{"compound": "monoclinic HfO2", "space_group": "P21/c", "system": "Re on Hf's site", "method": "G0W0@r²SCAN + r²SCAN relaxation energies", "remark": "spin-orbit coupling matters here, and is left out; less sure for a partly filled d or f shell; an unsure finite-size correction; the host's gap may be too narrow; not converged with the cell's size; not checked against measurements", "transition level above valence band (-4/-5) [eV]": 5.18}
{"compound": "ordered Mg₀.₇₅Cd₀.₂₅Te", "space_group": "P4̄3m", "system": "interstitial zinc atom (Znᵢ), an ordered alloy", "method": "G0W0@r²SCAN + r²SCAN+rVV10 relaxation energies", "remark": "a lower state may be missing; spin-orbit coupling matters here, and is left out; the host's gap may be too narrow; not converged with the cell's size; not checked against measurements", "transition level above valence band (+2/0) [eV]": 1.94}
{"compound": "stibnite Sb₂S₃", "system": "interstitial silicon atom (Siᵢ)", "method": "r²SCAN+rVV10 with HSE06 band edges", "remark": "a lower state may be missing", "transition level above valence band (+4/+2) [eV]": 0.83, "transition level below conduction band (+4/+2) [eV]": 1.00, "transition level above valence band (+2/0) [eV]": 1.49, "transition level below conduction band (+2/0) [eV]": 0.34}
{"compound": "one Ti atom inserted into a silicon-rich a-SiN:H network containing 13% hydrogen", "system": "mean over cells' lowest sites", "method": "r²SCAN+rVV10 on r²SCAN geometries", "remark": "not checked against measurements; the glass is a bond-switching model; the guest binds to a flaw of the glass in some cells; charge or spin leaves the guest in some cells; an electronic state is unsure; inside a band", "transition level above valence band (+4/+3) [eV]": -1.15}
{"compound": "interstitial Ba in p-OSG (SiCOH), CH3/Si = 2/3", "system": "mean over cells' lowest sites", "method": "PBEsol on r²SCAN geometries", "remark": "not checked against measurements; the glass is a bond-switching model", "transition level above valence band (+2/0) [eV]": 3.35}
{"compound": "ordered Ga₀.₈₇₅Al₀.₁₂₅As", "space_group": "F4̄3m", "system": "tellurium dopant on an arsenic site (Te_As), an ordered alloy, on the 16e site with 4 Ga neighbours at a mean 2.46 Å", "method": "HSE06 + a hydrogenic model with r²SCAN's band mass", "remark": "spin-orbit coupling matters here, and is left out; this method missed its lab check", "transition level above valence band (+1/0) [eV]": 1.48, "transition level below conduction band (+1/0) [eV]": 0.00}
{"compound": "orthorhombic YF₃", "system": "interstitial phosphorus atom (Pᵢ)", "method": "G0W0@r²SCAN + r²SCAN relaxation energies", "remark": "a lower state may be missing; an unsure finite-size correction; the host's gap may be too narrow; not converged with the cell's size; not checked against measurements", "transition level above valence band (+5/+3) [eV]": 4.70, "transition level above valence band (+3/+1) [eV]": 6.02}
{"compound": "InSb", "system": "interstitial carbon atom (Cᵢ)", "method": "DD-RSH-CAM", "remark": "an unsure finite-size correction; a lower state may be missing; spin-orbit coupling matters here, and is left out; this method missed its lab check", "transition level above valence band (+1/0) [eV]": 0.29, "transition level below conduction band (+1/0) [eV]": 0.15}
{"compound": "corundum (Al₂O₃)", "system": "gallium–chlorine defect pair (Ga_Al–Cl_O), in its lowest form at each charge", "method": "DD-r²SCAN", "remark": "not checked against measurements", "transition level above valence band (+2/+1) [eV]": 0.94, "pressure coefficient of the transition level's height above the valence band (+2/+1) [meV/GPa]": -17, "pressure coefficient of the transition level's depth below the conduction band (+2/+1) [meV/GPa]": 67}
{"compound": "rhombohedral LaAlO₃", "space_group": "R3̄c", "system": "interstitial tungsten atom (Wᵢ)", "method": "DD-RSH-CAM", "remark": "a lower state may be missing; spin-orbit coupling matters here, and is left out; less sure for a partly filled d or f shell; r2SCAN misplaces the host's 4f levels; a charge may not be stable; the host's gap may be too wide; this method missed its lab check", "transition level above valence band (+1/0) [eV]": 5.23, "transition level below conduction band (+1/0) [eV]": 1.19, "transition level above valence band (0/-1) [eV]": 5.45, "transition level below conduction band (0/-1) [eV]": 0.97, "transition level above valence band (-1/-2) [eV]": 6.41, "transition level below conduction band (-1/-2) [eV]": 0.01}
{"compound": "4H-SiC", "space_group": "P6₃mc", "system": "oxygen–silicon defect pair (Oᵢ–Si_C), on the hexagonal site of C, net spin 1 μB at charge -1 and 0 μB at charge -2", "method": "HISS", "remark": "one charge is never the lowest (negative U); this method missed its lab check", "transition level above valence band (-1/-2) [eV]": 2.62, "transition level below conduction band (-1/-2) [eV]": 1.06}
{"compound": "BN", "space_group": "F-43m", "system": "Ni on B's site, net spin 2 μB at charge +1 and 3 μB at charge 0", "method": "r2SCAN", "remark": "this method missed its lab check", "transition level above valence band (+1/0) [eV]": 0.14, "transition level below conduction band (+1/0) [eV]": 4.85}
{"compound": "tetragonal SrTiO₃", "space_group": "I4/mcm", "system": "cobalt dopant on a titanium site (Co_Ti), net spin 2 μB at charge +1 and 1 μB at charge 0", "method": "HSE06", "remark": "the same atoms are lower as another defect; the spin is unsure; depends on the cell's size; the host itself traps this carrier about as well; may include a distortion of the host itself", "transition level above valence band (+1/0) [eV]": 0.40, "transition level below conduction band (+1/0) [eV]": 2.95}
{"compound": "ordered Mg₀.₂₅Zn₀.₇₅Se", "space_group": "P4̄3m", "system": "arsenic dopant on a selenium site (As_Se), an ordered alloy", "method": "r²SCAN with HSE06 band edges", "remark": "the host's gap may be too narrow; this method missed its lab check", "transition level above valence band (0/-1) [eV]": 0.97, "transition level below conduction band (0/-1) [eV]": 1.67}
{"compound": "ordered AlSb₀.₁₂₅As₀.₈₇₅", "space_group": "F4̄3m", "system": "interstitial manganese atom (Mnᵢ), an ordered alloy", "method": "DD-RSH-CAM", "remark": "a lower state may be missing; a less sure level; may be too deep; less sure for a partly filled d or f shell; this method missed its lab check", "transition level above valence band (+2/+1) [eV]": 1.41, "transition level below conduction band (+2/+1) [eV]": 0.37}
{"compound": "ordered Mg₀.₅Zn₀.₅Se", "space_group": "P4̄m2", "system": "platinum dopant on a zinc site (Pt_Zn), an ordered alloy", "method": "r²SCAN+rVV10 with HSE06 band edges", "remark": "spin-orbit coupling matters here, and is left out; less sure for a partly filled d or f shell; the host's gap may be too narrow", "transition level above valence band (+1/0) [eV]": 0.80, "transition level below conduction band (+1/0) [eV]": 2.14, "transition level above valence band (0/-1) [eV]": 1.79, "transition level below conduction band (0/-1) [eV]": 1.15, "transition level above valence band (-1/-2) [eV]": 2.43, "transition level below conduction band (-1/-2) [eV]": 0.51}